tetragonal URuSn5 in P4/mmm, no. 123 by LDA (VWN) => density of states within about 0.2 eV of the Fermi energy 1.493 states/eV per atom, spin polarization near EF 64.25 %, largest single-site spin moment (m_max) 2.030 Bohr magnetons
tetragonal AgBaOH in P4/nmm, no. 129 by SCAN => density of states within about 0.2 eV of the Fermi energy 0.094 states/eV per atom
rhombohedral CuPtO3 in R-3, no. 148 by r2SCAN meta-GGA => density of states within about 0.2 eV of the Fermi energy 0.798 states/eV per atom
trigonal TiVCSi in P-3m1, no. 164, -2.4% strain along [0001], no Poisson relaxation by DFT-LDA => density of states within about 0.2 eV of the Fermi energy 0.442 states/eV per atom
tetragonal Mn3Pd4In in I4/mmm, no. 139, P = 4 GPa by BEEF-vdW (remark: not the ground state; doubtful: it relaxed to a cell whose proportions differ from the given one's by over 8%) => density of states within about 0.2 eV of the Fermi energy 0.457 states/eV per atom, spin polarization near EF -28.52 %, largest single-site spin moment (m_max) 4.042 Bohr magnetons
AlB2-type TaB2 in P6/mmm, +3% biaxial strain in the (10-10) plane by r2SCAN meta-GGA => density of states within about 0.2 eV of the Fermi energy 0.346 states/eV per atom, Fermi velocity averaged over the Fermi surface 8.613 10⁵ m/s, ΔE vs. the undeformed cell 30.35 meV per atom, ⟨σ∥⟩ (tension positive) 16.86 GPa
hexagonal Ti2N2Se in P63/mmc, no. 194 by DFT (PBEsol) => density of states within about 0.2 eV of the Fermi energy 0.120 states/eV per atom, Hill-averaged shear modulus GH 66.50 GPa, Young's modulus E in the Hill approximation 175.9 GPa, elastic stiffness c11 268.2 GPa, elastic stiffness c12 153.9 GPa, elastic stiffness c13 105.2 GPa
tetragonal Sc3Ru2Ga in P4/mmm, no. 123, ε_biax = -2% in the (001) plane by r2SCAN meta-GGA => density of states within about 0.2 eV of the Fermi energy 0.449 states/eV per atom, ΔE vs. the undeformed cell 9.398 meV per atom, ⟨σ∥⟩ (tension positive) -4.611 GPa